Simulation summary

formula, system, functional, remark, result
aqueous cleavage of the Si-O bond of Si(OSi(OH)3)2(OH)-OSi(OH)3 (a cluster model of SiO2) by HF2⁻, "microsolvated by 3 extra waters, 1 mol/L etchant, associative route", ωB97M-V/SMD//B3LYP-D4, this method missed its lab check, "ΔG of the reactant complex vs. separated reactants (25 °C) -9.0 kJ mol⁻¹; G_rel of the Si–F bond-forming, H-transfer transition state TS1 (25 °C, zero at separated reactants) 43.0 kJ mol⁻¹; ΔG of the adduct intermediate with respect to the separate reactants at 25 °C 22.5 kJ mol⁻¹; G(TS2) − G(separated reactants) for Si–O bond breaking with H transfer at 25 °C 35.9 kJ mol⁻¹; Gibbs free energy of the product complex relative to the separated reactants at 25 °C 3.3 kJ mol⁻¹"
aqueous cleavage of the B-N bond of B(NH2)(OH)-NHB(NH2)2 (a cluster model of boron nitride) by HF2⁻, "microsolvated by 3 extra waters, 1 mol/L etchant, associative route", ωB97M-V/C-PCM//B3LYP-D4, this method missed its lab check, "ΔG of the reactant complex vs. separated reactants (25 °C) 40.3 kJ mol⁻¹; Gibbs energy of activation Δ‡G for TS1 measured from the isolated reactants (formation of the B-F bond, 25 °C) 67.1 kJ mol⁻¹; relative free energy ΔG of the adduct IM1 at 25 °C (separated reactants taken as zero) 12.9 kJ mol⁻¹; relative Gibbs energy of TS2 (hydrogen transfer, 25 °C, separated reactants as zero) 60.7 kJ mol⁻¹; second-intermediate free energy referenced to the free reactants (adduct, 25 °C) 61.9 kJ mol⁻¹; ΔG(INT3, adduct) vs. separated reactants at 25 °C 36.6 kJ mol⁻¹"
the aqueous oxidation of the Ge-Si bond of Ge(SiH3)(OH)2-SiH3 (a cluster model of SiGe) by H2SO5, "3 further explicit waters, etchant at 1 mol/L, its parts already together, multistep oxidation", ωB97M-V/SMD//B3LYP-D4, this method missed its lab check, "ΔG of the reactant complex vs. separated reactants (25 °C) 6.5 kJ mol⁻¹; G_rel of the Ge–O bond-forming, H-transfer transition state TS1 (25 °C, zero at separated reactants) 37.7 kJ mol⁻¹; ΔG of the adduct intermediate with respect to the separate reactants at 25 °C 10.2 kJ mol⁻¹; Gibbs free energy of TS2 (Si–O bond formation, Ge–Si and O–O bond cleavage, H transfer) relative to the separated reactants at 25 °C 94.3 kJ mol⁻¹; Gibbs free energy of the product complex relative to the separated reactants at 25 °C -458.1 kJ mol⁻¹"
the aqueous cleavage of the Si-O bond of Si(OH)3-OSi(OH)3 (a cluster model of SiO2) by acid hydrolysis with H3O⁺, "no further explicit waters, etchant at 1 mol/L, associative path", DLPNO-CCSD(T)/CBS//B3LYP-D4 plus ωB97M-V/SMD solvation, "this method missed its lab check; with so few waters the separated reactants lie too high, so the etchant seems too reactive", "ΔG of the reactant complex vs. separated reactants (25 °C) -13.4 kJ mol⁻¹; Gibbs energy of activation Δ‡G for TS1 measured from the isolated reactants (formation of the Si-O bond, 25 °C) 78.4 kJ mol⁻¹; ΔG of the adduct intermediate with respect to the separate reactants at 25 °C 55.5 kJ mol⁻¹; G_rel(TS2) at 25 °C (Si–O bond rupture, isolated reactants = 0) 66.8 kJ mol⁻¹; Gibbs free energy of the product complex relative to the separated reactants at 25 °C 33.3 kJ mol⁻¹"